Calculated properties

aqueous Ga-Sb scission with HBr as the etching species (GaCl₂(H₂O)-SbH₂ cluster for GaSb) (3 extra explicit H2O, [preassociated etchant] = 1 M, via initial coordination of the entering group to the metal) was studied in ωB97M-V/SMD//B3LYP-D4 (remark: this method missed its lab check; the vibrations don't confirm a saddle; includes the metal's uptake of water; the metal may hold too few waters), where its electronic energy of the third transition state relative to the separated reactants (Ga-Sb breaks) equals -11.3 kJ/mol.